First-principles data

Task: estimate the r2SCAN+U result for CrNiO8P2 (P1).
Answer: electron density of states mass 7.9 m_e, effective density of conduction states at 300 K 5.6e+20 per cm³, distance to the next conduction band of its spin 0.12 eV, distance to the conduction bottom of the other spin 2.64 eV, hole mass 8.7 m_e and hole density of states mass 5.5 m_e